CuPt-ordered InGaSb2 [R3m], +2% uniaxial strain along [0001], other dimensions held by PBE+D3(BJ) → energy relative to the unstrained cell 3.309 meV/atom, uniaxial stress, positive in tension 1.671 GPa